Ga7AlAs8 [F-43m], Au on Ga's site, an ordered alloy, on the 4a site with 4 As neighbours at a mean 2.46 Å; r2SCAN (remark: the spin is unsure; this charge state isn't settled); on-site magnetic moment of Au in the 0 charge state, integrated over the PAW sphere: 0.26 μ_B
rutile MgF2 [P42/mnm], Au on Mg's site; r2SCAN (remark: the spin is unsure); on-site magnetic moment of Au in the +1 charge state, integrated over the PAW sphere: 1.15 μ_B; on-site magnetic moment of Au in the 0 charge state, integrated over the PAW sphere: 0.69 μ_B